We ran r²SCAN+D3 on glassy Se77Sb23 (remark: a learned potential made the glass; the network and its density may be an artifact of the potential) and found that its calculated energy gap excluding band tails is 1.471 eV.